Simulation summary

Task: estimate the ωB97M-V//ωB97X-D3(BJ) result for the gas-phase ion-pair formation e⁻ + MoCl3(NEt2) → MoCl3⁻ + NEt2⁺ (rearranged) + e⁻ (remark: not checked against measurements).
Answer: minimum energy thermochemically required for the reaction at 0 K 5.40 eV

Task: estimate the ωB97M-V//ωB97X-D3(BJ) result for the gas-phase dissociative electron attachment e⁻ + NiH(dmap) → NiH⁻ + dmap (dmap: 1-dimethylamino-2-propoxo) (remark: not checked against measurements; a ground state's spin is unsure).
Answer: minimum energy thermochemically required for the reaction at 0 K 3.27 eV

Task: estimate the B2GP-PLYP-D3(BJ)//ωB97X-D3(BJ) result for the gas-phase dissociative electron attachment e⁻ + InH2Ph → InHPh⁻ + H (remark: not checked against measurements).
Answer: minimum energy thermochemically required for the reaction at 0 K 1.39 eV

Task: estimate the PBE0-D3(BJ)//ωB97X-D3(BJ) result for the gas-phase dissociative electron attachment e⁻ + tBu-amd → CH3CNC(CH3)3⁻ + NtBu (parent molecule: the neutral radical of the N,N'-di-tert-butylacetamidinato ligand) (remark: not checked against measurements).
Answer: minimum energy thermochemically required for the reaction at 0 K 2.64 eV

Q: What does PBE0-D3(BJ)//ωB97X-D3(BJ) give for the gas-phase ion-pair formation e⁻ + Ru(acac)(CO)2 → Ru(CO)2⁺ + acac⁻ + e⁻ (acac: acetylacetonato) (remark: not checked against measurements)?
A: The minimum energy thermochemically required for the reaction at 0 K is 9.11 eV.

Q: What does CCSD(T)//ωB97X-D3(BJ) give for the gas-phase dissociative electron attachment e⁻ + HNEt2 → CH3CHNHCH2CH3 + H⁻ (parent molecule: diethylamine) (remark: not checked against measurements)?
A: The minimum energy thermochemically required for the reaction at 0 K is 3.17 eV.

Q: What does ωB97M-V//ωB97X-D3(BJ) give for the gas-phase dissociative electron attachment e⁻ + VMe3 → VMe2⁻ + CH3 (remark: not checked against measurements)?
A: The minimum energy thermochemically required for the reaction at 0 K is 1.72 eV.

Task: estimate the r²SCAN-D4//ωB97X-D3(BJ) result for the gas-phase dissociative electron attachment e⁻ + CHCl=CHCl → CHCl⁻ + CHCl (parent molecule: (Z)-1,2-dichloroethylene) (remark: not checked against measurements; a ground state's spin is unsure).
Answer: minimum energy thermochemically required for the reaction at 0 K 5.14 eV

Task: estimate the PBE0-D3(BJ)//ωB97X-D3(BJ) result for the gas-phase dissociative electron attachment e⁻ + phenol → C6H5O⁻ (SMILES Oc1[c]cccc1) + H (remark: not checked against measurements).
Answer: minimum energy thermochemically required for the reaction at 0 K 3.14 eV

Q: What does r²SCAN-D4//ωB97X-D3(BJ) give for the gas-phase ion-pair formation e⁻ + AsMe2(iPr) → AsMe(iPr)⁺ + CH3⁻ + e⁻ (remark: not checked against measurements)?
A: The minimum energy thermochemically required for the reaction at 0 K is 10.07 eV.

Task: estimate the PBE0-D3(BJ)//ωB97X-D3(BJ) result for the gas-phase dissociative ionization e⁻ + SiCl(NMe2) → SiCl⁺ + NMe2 + 2 e⁻ (remark: not checked against measurements).
Answer: minimum energy thermochemically required for the reaction at 0 K 11.34 eV

Q: What does CCSD(T)//ωB97X-D3(BJ) give for the gas-phase dissociative ionization e⁻ + HC3N → NCC + CH⁺ + 2 e⁻ (parent molecule: cyanoacetylene)?
A: The minimum energy thermochemically required for the reaction at 0 K is 19.75 eV.